| Compound | Case | Functional | Remark | ΔE_sol vs. corundum and monoclinic HfO2 [eV per Al] |
|---|---|---|---|---|
| a free-standing (001) film of 6 cation layers cut from polar orthorhombic (Pca21) HfO2 | polar axis c, 1×2 cell, with 2 × (OH⁻ added on the positive face and H⁺ added on the negative face), doped with 2 Al for Hf and 1 O vacancy per 52 Å² cell, dopants in the outermost cation layer at the polarization's negative face | r2SCAN+rVV10 | not checked against measurements | 0.009 |